Calculated properties

RbKAuSb [P21/m], neutral Au-on-K antisite, 32-atom cell, from the pure elements; MS-PBEl (remark: doubtful: it includes the strain energy of another functional's geometry); energy of formation: 0.6 eV
Sr2CaPd4In3 [P-4m2], neutral In vacancy (5-fold site), 30-atom cell, from the pure elements; DFT-HSE06 (remark: doubtful: it includes the strain energy of another functional's geometry); energy of formation: 1.4 eV
Cd6S4SeTe [R3, no. 146], neutral vacancy on the sulfur sublattice (site 1 of 2), 24-atom cell, μi = μi(pure element); DFT-r2SCAN; energy of formation: 3.0 eV
ordered Ga0.4Al0.6P [I-4m2, no. 119], neutral gallium-on-aluminum antisite defect (site 2 of 2), 50-atom cell, μi = μi(pure element); MS0 (remark: doubtful: it includes the strain energy of another functional's geometry); energy of formation: 0.8 eV
In3GaP3As [Amm2, no. 38], neutral vacancy on the phosphorus sublattice (next to 4 In), 32-atom cell, μi = μi(pure element); PET-OMat-S (machine-learned potential); energy of formation: 1.9 eV
MgPb2SnS4 [P-1, no. 2], neutral magnesium self-interstitial, 32-atom cell, μi = μi(pure element); DFT-PBEsol (remark: doubtful); energy of formation: 1.1 eV
Fe2Ge3 [P-4c2, no. 116], neutral vacancy on the iron sublattice (site 2 of 3), in the germanium-rich limit, using a cell of 40 atoms; SevenNet-l3i5 (machine-learned potential); energy of formation: 0.5 eV
Hf2TiS6, neutral Ti vacancy in a sheet, 36-atom cell, from the pure elements; SevenNet-l3i5 (machine-learned potential); energy of formation: 7.7 eV